First-principles data

| Formula | Case | Theory | Remark | Ga 2p binding energy relative to the average for gallium in the defect-free film [eV] |
|---|---|---|---|---|
| am-InGaZnO₄ | Ga atom (with a share of the trapped electrons; neighbours O at 1.82, 1.87 and 1.94 Å; nearest metal In at 2.57 Å; 2.69 Å from the defect) at an O vacancy holding one H (charge -1; as H on metal; the missing O was bonded to 1 In, 1 Ga and 2 Zn; nearest metals Zn at 1.9 Å, Zn at 2.1 Å, In at 2.7 Å, Ga at 2.7 Å and Zn at 3.1 Å) | LAK ΔSCF on r2SCAN geometries | not checked against measurements; a learned potential made the glass; metals trap two of the electrons, and in HSE06 such forms are almost never as stable as charge +1; without the cell's charged background, about 0.2 eV higher per unit of positive charge | -0.74 |